Computed values

## CaMgTl2I6 (space group Pm)
LDA results
CaTlI3–MgTlI3 mixing energy (P21/m endmembers as reference): 5.241 meV atom⁻¹
directionally averaged hole effective mass (harmonic mean): 0.514 mₑ